Within DFT-LDA, ordered ZrSe1.5Te0.5 in Cm (remark: doubtful: it includes the strain energy of another functional's geometry) is found to have a heat of formation of -1.26 eV atom⁻¹.

Within r2SCAN meta-GGA, substitutional Mn on the Mo site (MnMo) in MoPt3 intermetallic in P4/mmm (substitution level 1/9) is found to have a substitutional energy of -0.32 eV.

In5N2AsSb2 in Cm was studied in DFT (PBEsol), where its heat of formation equals 0.10 eV atom⁻¹.

Within DFT (PBEsol), a neutral Sr monovacancy (VSr) in strontium chromium nickel phosphide SrCrNiP2 in I-4m2 (25-atom supercell) is found to have a density of electronic states g(E) within roughly 0.4 eV on either side of the Fermi level of 0.551 states/eV per atom, a spin polarization P close to the Fermi level of -14.86 %, a total magnetic moment per cell of 4.954 μ_B and a largest local spin magnetic moment μ_spin of 1.082 μ_B.

The (11-20) face of Ru2PtNiAl4 intermetallic in R-3m (6.3 Å thick film) was studied in HSE03 (remark: doubtful: it includes the strain energy of another functional's geometry), where its surface energy σ equals 2.04 J m-2.

The (110) face of titanium manganese antimonide TiMn2Sb in Fm-3m (6.4 Å thick film) was studied in vdW-DF2 (remark: doubtful), where its total magnetic moment per atom equals 0.77 μ_B/atom.

Neutral Si on the Ge site (SiGe) (site 5 of 7) in Ge7Si4C in Cm (36-atom supercell) was studied in r2SCAN+SOC, where its density of electronic states g(E) within roughly 0.4 eV on either side of the Fermi level equals 0.063 states/eV per atom.

The (11-20) surface of Cd3ZnS4 in R3m (8.1 Å film) was studied in r2SCAN meta-GGA, where its surface energy σ equals 0.42 J m-2.

Within PET-MAD-S 1.6 (machine-learned potential), HgInAu4Ag2Mg4 in P2/m is found to have an atomic volume of 18.4 Å³/atom.

Within DFT (PBEsol), Ge substituting for Sb (5-fold site) in Ca2Rh4InSb3 in C222 (1 in 9) is found to have a density of electronic states g(E) within roughly 0.4 eV on either side of the Fermi level of 0.564 states/eV per atom.

MgVRuCo intermetallic in F-43m was studied in r2SCAN meta-GGA, where its lattice parameter along the a axis equals 5.911 Å.

Within r2SCAN+SOC, the (010) face of Sc6Te3SeS2 in C2/m (11.6 Å thick film) is found to have a vacuum work function of 3.09 eV.

Rh substituting for Co (16-fold site) in HfCo5 in F-43m (1 in 20) was studied in vdW-DF (remark: doubtful: it includes the strain energy of another functional's geometry), where its substitutional energy equals -0.61 eV.

The (101) surface of Nb2Co in I4/mcm (7.7 Å film) was studied in r2SCAN+rVV10, where its density of electronic states g(E) within roughly 0.2 eV on either side of the Fermi level equals 1.125 states/eV per atom.

Substitutional Ni on the Fe site (NiFe) in FePt5 intermetallic in P-62m (substitution level 1/6) was studied in r2SCAN+rVV10, where its density of electronic states g(E) within roughly 0.4 eV on either side of the Fermi level equals 0.916 states/eV per atom, its spin polarization P close to the Fermi level equals -22.08 %, its total magnetic moment per cell equals 30.08 μ_B and its largest local spin magnetic moment μ_spin equals 3.552 μ_B.

the tantalum niobium tungsten sulfide TaNb2WS8 in Pmm2 was studied in r2SCAN+rVV10, where its lattice parameter along the a axis equals 3.292 Å, its b lattice parameter equals 12.32 Å and its cell parameter along the c axis equals 5.721 Å.

La2Rh2Pd intermetallic in P4/mbm was studied in rev-vdW-DF2, where its theoretical VBM–CBM gap equals 0.00 eV.

Within MS1, RuCo2Cu intermetallic in R3m is found to have a density of electronic states g(E) within roughly 0.4 eV on either side of the Fermi level of 0.885 states/eV per atom, a spin polarization P close to the Fermi level of -13.41 % and a largest local spin magnetic moment μ_spin of 1.821 μ_B.

The (100) face of Ga3In2As3Sb2 in Imm2 (6.3 Å thick film) was studied in HSE06 hybrid DFT, where its conduction band minimum below the vacuum level equals 4.37 eV.

Within DFT-LDA, the (10-10) surface of ScAgSn in P63mc (7.9 Å film) is found to have a vacuum work function of 4.72 eV.

Within HSE06+D3(BJ), a neutral Te monovacancy (VTe) (site 2 of 8) in SnGeSb4Te8 in Pm (28-atom supercell, referenced to the pure elements) (remark: doubtful: it includes the strain energy of another functional's geometry) is found to have a defect formation enthalpy ΔH_f of 2.03 eV.

Within HSE06 hybrid DFT, a neutral In vacancy (site 2 of 3) in CsIn5S8 in C2/m (28-atom cell) is found to have a theoretical electronic gap between occupied and empty levels of 0.872 eV, a total magnetic moment per cell of 1 μ_B and a largest local spin magnetic moment μ_spin of 0.352 μ_B.

The (010) surface of Rh3Zn2Al in Cmmm (18.9 Å film) was studied in DFT (PBEsol), where its surface energy σ equals 2.23 J m-2.

Within HSE06 hybrid DFT, a neutral Sc monovacancy (VSc) (site 1 of 3) in yttrium scandium indium nitride Y2Sc3InN6 in Pmm2 (24-atom supercell) (remark: doubtful: the moment doesn't fit the electron count, so bands are partly filled on this k-mesh) is found to have a theoretical maximum gap around the Fermi energy of 0.735 eV, a theoretical electronic gap between occupied and empty levels of 0.000 eV, a total magnetic moment per cell of 2.498 μ_B and a largest local spin magnetic moment μ_spin of 0.450 μ_B.

Substitutional Te on the S site (TeS) (site 2 of 2) in a sheet of HfS2Br2 (substitution level 1/12) was studied in DFT (PBEsol), where its ionization potential equals 5.84 eV.

Within DFT (PBEsol), Zr5HfB3N2 in Cm is found to have a heat of formation of -1.04 eV atom⁻¹.

Within vdW-DF3-opt1, La3Rh2In3 in P-62m is found to have an atomic volume of 25.0 Å³/atom.

The (110) face of Ti3WRu2 intermetallic in P4/mmm (8.7 Å thick film) was studied in LDA (VWN), where its density of electronic states g(E) within roughly 0.2 eV on either side of the Fermi level equals 1.047 states/eV per atom.

the calcium zirconium tin nitride Ca2ZrSnN4 in P2/m was studied in GAM, where its atomic volume equals 13.7 Å³/atom.

Within PET-OMAD-S (machine-learned potential), substitutional Ag on the Rh site (AgRh) in Sc4RhNi2Zn intermetallic in R-3m (substitution level 1/4) is found to have a substitutional energy of 1.61 eV.

Within DFT-LDA, the (010) surface of SrScCuTe3 in P21/m (6.3 Å film) (remark: doubtful: it includes the strain energy of another functional's geometry) is found to have a surface energy σ of 0.74 J m-2.

Within DFT (PBEsol), V2Pt intermetallic in Fmmm (remark: doubtful: it relaxed to a cell whose proportions differ from the given one's by over 8%) is found to have a bulk modulus K of 245 GPa.